{"formula": "wurtzite AlN", "case": "Ge_Al-Zn_Al associate, charge +1, spin 1/2, about C1 symmetry, nucleus: N with 3 Al at 1.84 to 1.89 Å and 1 Zn at 1.96 Å, 3.29 Å from the atom with the most spin", "xc": "r²SCAN on HSE06 geometries", "quadrupole coupling eQVzz/h of ¹⁴N [MHz]": 1.07, "net spin on the atom (in its Voronoi cell) [electrons]": 0.067}